DFT results

crystal; space group; case; functional; remark; result; experiment
Zr5MoN6; P-3m1; -; r2SCAN meta-GGA; -; "density 7.515 g/cm³; mean distance to the nearest neighbour 2.262 Å; lattice constant a 3.231 Å; lattice constant c 15.55 Å; mean distance from the Mo site to its 6 nearest neighbours 2.222 Å"; -
MgGa2Ge; P4/mmm, #123; -; WC; doubtful; mean Fermi velocity 8.973 10⁵ m/s; -
IrO2; P42/mnm; -1% uniaxial strain along [100]; r2SCAN meta-GGA; -; "lattice constant c 3.164 Å; density 11.71 g/cm³; mean distance to the nearest neighbour 1.957 Å; shortest distance from O to its first shell of neighbours 1.957 Å; longest distance from O to its first shell of neighbours 1.993 Å; mean transverse strain 0.425 %"; "unstrained IrO2 (rutile, P42/mnm): a = 4.49, c = 3.14 Å; unstrained IrO2 (tetragonal, P42/mnm): density 11.7 g/cm³ (298 K)"
Zn3S2Te; I-4m2, #119; -; r2SCAN meta-GGA; -; "mean lattice thermal conductivity at 300 K 12.25 W/(m K); lattice thermal conductivity across the c axis at 300 K 13.97 W/(m K); mean lattice thermal conductivity at 300 K with a single isotope of each element 12.92 W/(m K)"; -
NbTi3C2Si2; Pmm2, #25; -; DFT (PBEsol); -; density of states within about 0.2 eV of the Fermi level 0.660 states/eV per atom; -
Ca3SSe2; P-3m1; on the lattice of Sr3SSe2; r2SCANh; -; calculated band gap 3.5 eV; -
RhPt2Ga2; P-3m1; -; HSE06 hybrid DFT; -; volume 15 Å³ per atom; -
YPt3P; P4mm; -2% biaxial strain in the (001) plane; DFT (PBEsol); -; volume 17 Å³ per atom; -
La2GaSi2; P4/mbm; -; r2SCAN+SOC; -; formation energy -0.7 eV per atom; -
TaMo2Cu6Al3; Cmmm, #65; -; DFT (PBEsol); -; "density of states within about 0.4 eV of the Fermi level 0.374 states/eV per atom; shear modulus (Hill average) 85.08 GPa; Young's modulus (Hill average) 220.1 GPa; highest zone-centre vibration of the computed cell 362.4 cm⁻¹; energy of mixing from TaCu2Al and MoCu2Al in the P4/mmm structure -16.34 meV/atom; Poisson's ratio (Hill average) 0.294"; -
Si5C3Sn2; Imm2; -; r2SCAN meta-GGA; -; "density of states within about 0.4 eV of the Fermi level 0.235 states/eV per atom; highest zone-centre vibration of the computed cell 903.2 cm⁻¹"; -
InGa2Bi3; I-4m2, #119; -; r2SCAN meta-GGA; -; formation energy 0.0 eV per atom; -
K2HfCl4Br2; I4/m, #87; -; DFT (PBEsol); -; volume 29 Å³ per atom; -
In2Se5; I4/m, #87; -; vdW-DF-cx; -; hole mass (harmonic mean over directions) 0.458 m_e; -
Sc3Ni2Cd; P4/mmm, #123; -; rMS-RPBEl; -; formation energy -0.4 eV per atom; -
InAlPAs; Pmm2, #25; +0.75% uniaxial strain along [001]; DFT (PBEsol); -; "energy relative to the unstrained cell 0.253 meV/atom; uniaxial stress, positive in tension 0.455 GPa"; -